At the r²SCAN+U+rVV10 shifted to the HSE06 gap level, TiOBr in Pmmn shows a theoretical excess of the optical onset over the energy gap of 0.79 eV, an energy at which direct absorption first reaches 10 per micrometre of 4.60 eV, an α_direct at λ = 589 nm of 0.00 per μm and a photovoltaic efficiency limit of a 0.5 μm film from direct optical transitions of 4.6 %.